Computed values

compound	symmetry	system	functional	remark	result
GeSi3	No. 156	neutral Si vacancy (VSi) (next to 3 Ge and 1 Si), 36-atom cell, Ge-rich growth conditions	rSCAN	doubtful: it includes the strain energy of another functional's geometry	energy of formation 2.84 eV
BiGaNi2	No. 31	-	LDA	doubtful: it includes the strain energy of another functional's geometry	formation energy from the elements -0.05 eV per atom
Mo4S3Se5	No. 8	sheet, 1L	PET-MAD-S 1.6+D3(BJ) (machine-learned potential)	-	cleaving energy 0.43 J/m²
As2Nb	No. 12	-	PBEsol	-	formation energy from the elements -0.59 eV per atom
Ni3Pt(100) surface	No. 12	thickness t = 12.7 Å	PBEsol	-	average DOS within approximately ±0.2 eV of the Fermi level 1.723 states/eV per atom; degree of spin polarisation around EF -77.91 %; maximum local spin moment 0.745 Bohr magnetons
CoNiRuSi6(100) surface	No. 44	thickness t = 7.6 Å	PBE	-	mean distance to the closest neighbouring atom 2.330 Å; extent of the slab's atomic coordinates along the surface normal 5.919 Å; separation of the closest pair of atoms 2.305 Å
BiSb3SeTe5	No. 8	sheet, N = 3 layers	LDA	doubtful	VBM depth below vacuum 4.77 eV
Co2Fe3	No. 69	-	PET-OMat-S (machine-learned potential)	-	bulk modulus B 168 GPa
GaAl2P3	P3m1	(11-20) surface, 3.9 Å film	HSE06@PBE	-	electron affinity 3.47 eV
L10 InMg	-	-	LDA	-	computed Eg 0.00 eV
Ga2InSb3(100) surface	No. 119	thickness t = 8.7 Å	PBEsol+D3	-	VBM depth below vacuum 4.39 eV
MgZn5O6	R3	-	PBE	-	computed largest energy gap near the Fermi level 1.119 eV; computed ε(lowest unoccupied) − ε(highest occupied) 1.119 eV
Sb2SnZn(110) surface	No. 122	thickness t = 4.4 Å	AM05	-	electron affinity 4.12 eV
LuCuS2	P3m1	(11-20) surface, 7.6 Å film	HSEsol	-	computed lowest direct band-gap energy E_dir 2.856 eV
CGe2Si(100) surface	No. 31	thickness t = 6.2 Å	r2SCAN+SOC	doubtful	workfunction 4.46 eV
AgP2	P21/c	(001) surface, 18.1 Å film	HSE06@PBE	-	computed lowest direct band-gap energy E_dir 0.865 eV
Al3InAs4	P-43m	-	HSE06@PBE	-	computed Eg 2.15 eV
CaCuP	No. 194	S dopant on a P site (SP), 1 in every 8 substituted	r2SCAN	-	unit-cell parameter a 3.991 Å; unit-cell parameter c 8.012 Å; average distance from the dopant site to its 3 nearest neighbors 2.384 Å; ΔV_atom/V_atom 0.268 %
Ge	-	-	LDA	-	average DOS within approximately ±0.4 eV of the Fermi level 0.026 states/eV per atom
CaLaCd2	Fm-3m	neutral La-on-Cd antisite, 32-atom cell, from the pure elements	PBEsol	-	energy of formation 1.69 eV
epsilon-Au3In	-	-	PBE	-	average DOS within approximately ±0.2 eV of the Fermi level 0.302 states/eV per atom
BiSbTe3	No. 160	-	PBE+D3(BJ)	-	bulk modulus B 39 GPa
As3GaIn2(11-20) surface	No. 156	thickness t = 4.2 Å	PBEsol	-	mean distance to the closest neighbouring atom 2.504 Å; extent of the slab's atomic coordinates along the surface normal 2.798 Å; separation of the closest pair of atoms 2.415 Å
β-Ge3N4	-	-	PBEsol	-	elastic stiffness coefficient c44 65.23 GPa